First-principles data

We ran r2SCAN+rVV10 on amorphous Sb55Ge8S37 (remark: a learned potential made the glass) and found that its density (d) is 4.837 g/cm³, its elastic modulus is 26.4 GPa, its mean coordination number (MCN) is 2.79, its mean bond length is 2.634 Å and its per-atom formation energy is -0.0634 eV/atom. When amorphous iron-tungsten-boron (66 at.% Fe, 14 at.% W and 20 at.% B) is calculated with r2SCAN meta-GGA (remark: a learned potential made the glass), the density (d) is 9.659 g/cm³, the mean coordination number (MCN) is 12.2, the mean bond length is 2.516 Å and the per-atom formation energy is 0.108 eV/atom. When amorphous Y₁₅.₄Nb₉.₉Zr₈.₉O₆₅.₈ is calculated with r2SCAN meta-GGA (remark: a learned potential made the glass), the static dielectric constant is 22.1. When amorphous Si57La37Ge6 oxide is calculated with r2SCAN meta-GGA (remark: a learned potential made the glass), the static dielectric constant is 11.0. We ran r2SCAN with HSE06's shift on amorphous Sn₂₃.₃Ge₁₀O₆₆.₇ (remark: a learned potential made the glass) and found that its theoretical optical gap E_opt from Tauc extrapolation is 2.60 eV and its index of refraction at 633 nm is 1.982. When amorphous Si₂₄.₅Ba₁₃.₂O₆₂.₃ is calculated with r2SCAN+rVV10 (remark: a learned potential made the glass), the density (d) is 3.682 g/cm³, the elastic modulus is 55.1 GPa, the mean number of nearest neighbours around a cation is 5.26, the mean bond length is 2.227 Å and the per-atom formation energy is -3.13 eV/atom. We ran r2SCAN+rVV10 on amorphous Si₂₉.₂B₁₀.₈O₃₀.₆N₂₉.₄ (remark: a learned potential made the glass) and found that its density (d) is 2.403 g/cm³, its elastic modulus is 110 GPa, its mean number of nearest neighbours around a cation is 3.65, its mean bond length is 1.630 Å and its per-atom formation energy is -1.84 eV/atom. When amorphous Ta67Ti25Sr8 oxide is calculated with r2SCAN meta-GGA (remark: a learned potential made the glass), the static dielectric constant is 19.6. When amorphous Si₂₇Zn₉.₅O₆₃.₅ is calculated with r2SCAN+rVV10 (remark: a learned potential made the glass), the density (d) is 2.785 g/cm³, the elastic modulus is 59.3 GPa, the mean number of nearest neighbours around a cation is 3.92, the mean bond length is 1.707 Å and the per-atom formation energy is -2.67 eV/atom. When amorphous Si₃₄.₉Al₄.₈O₂₇.₂N₃₃.₂ is calculated with r2SCAN meta-GGA (remark: a learned potential made the glass), the static dielectric constant is 6.79. We ran r2SCAN+rVV10 on amorphous Si62Mg17Y11B10 oxynitride with 20% N (remark: a learned potential made the glass) and found that its mean bond length is 1.834 Å and its per-atom formation energy is -2.61 eV/atom. We ran r2SCAN with HSE06's shift on amorphous antimony-tellurium-sulfur (46 at.% Sb, 29 at.% Te and 25 at.% S) (remark: a learned potential made the glass) and found that its index of refraction at 1550 nm is 4.354. When amorphous silicon-carbon-oxygen-hydrogen (58 at.% Si, 19 at.% C, 7 at.% O and 16 at.% H, density 2.292 g/cm³) is calculated with r2SCAN with HSE06's shift (remark: a learned potential made the glass; this method failed a lab check: refractive index), the index of refraction at 633 nm is 3.085. We ran r2SCAN+rVV10 on amorphous silver-germanium-tellurium-selenium (6 at.% Ag, 22 at.% Ge, 49 at.% Te and 23 at.% Se) (remark: a learned potential made the glass) and found that its density (d) is 5.412 g/cm³, its elastic modulus is 21.3 GPa, its mean coordination number (MCN) is 2.84, its mean bond length is 2.648 Å and its per-atom formation energy is -0.00561 eV/atom. We ran r2SCAN meta-GGA on amorphous silicon-selenium-sulfur (30 at.% Si, 32 at.% Se and 38 at.% S) (remark: a learned potential made the glass) and found that its static dielectric constant is 5.19. When amorphous silicon-oxygen-hydrogen (73 at.% Si, 9 at.% O and 18 at.% H, density 1.981 g/cm³) is calculated with r2SCAN meta-GGA (remark: a learned potential made the glass), the static dielectric constant is 12.5. When amorphous Fe42B26Co20Hf12 is calculated with r2SCAN meta-GGA (remark: a learned potential made the glass), the density (d) is 8.960 g/cm³, the mean coordination number (MCN) is 11.8, the mean bond length is 2.491 Å and the per-atom formation energy is -0.106 eV/atom. We ran r2SCAN+rVV10 on amorphous germanium-arsenic-tellurium-selenium (34 at.% Ge, 10 at.% As, 28 at.% Te and 28 at.% Se) (remark: a learned potential made the glass) and found that its density (d) is 4.924 g/cm³, its elastic modulus is 22.3 GPa, its mean coordination number (MCN) is 2.78, its mean bond length is 2.524 Å and its per-atom formation energy is -0.0431 eV/atom. We ran r2SCAN meta-GGA on amorphous Si50Zr50 oxide (remark: a learned potential made the glass) and found that its static dielectric constant is 10.3. We ran r2SCAN meta-GGA on amorphous Si73Al22Mg5 oxide (remark: a learned potential made the glass) and found that its static dielectric constant is 4.59. When amorphous cobalt-copper-silicon-boron (71 at.% Co, 9 at.% Cu, 9 at.% Si and 11 at.% B) is calculated with r2SCAN meta-GGA (remark: a learned potential made the glass), the density (d) is 8.173 g/cm³, the mean coordination number (MCN) is 12.2, the mean bond length is 2.450 Å and the per-atom formation energy is 0.0307 eV/atom. When amorphous As50Ge14Sb5Se31 is calculated with r2SCAN with HSE06's shift (remark: a learned potential made the glass; this method failed a lab check: Tauc gap, between like materials), the theoretical optical gap E_opt from Tauc extrapolation is 1.02 eV. When amorphous Hf₂₀.₆Al₁₂.₈Ti₂.₁O₆₄.₅ is calculated with r2SCAN+rVV10 (remark: a learned potential made the glass), the density (d) is 7.299 g/cm³, the elastic modulus is 148 GPa, the mean number of nearest neighbours around a cation is 5.70, the mean bond length is 2.012 Å and the per-atom formation energy is -3.53 eV/atom. We ran r2SCAN+rVV10 on amorphous indium-germanium-selenium (20 at.% In, 25 at.% Ge and 55 at.% Se) (remark: a learned potential made the glass) and found that its density (d) is 5.159 g/cm³, its elastic modulus is 31.5 GPa, its mean coordination number (MCN) is 3.30, its mean bond length is 2.601 Å and its per-atom formation energy is -0.346 eV/atom.